r2SCAN, from the Fermi surface run on BaCo2Ge2 (I4/mmm) finished: average unscreened plasma frequency = 2.39 eV